DFT results

PBEsol ΔSCF on r²SCAN+rVV10 geometries run on bare RuAl(110), surface Ru atom (bonded to 6 Al and 4 Ru, and to Cl and W of the adsorbate; 0.2 Å above the adsorbate-free surface's top heavy atom; one of 2 alike) beside intact adsorbed WOCl4, coverage 1.00 per nm² (remark: its lab check passed, but had no case like this; at best metastable, as a reacted form is lower) finished: Ru 3d5/2 chemical shift referenced to the substrate's own Ru 3d5/2 line = 0.26 eV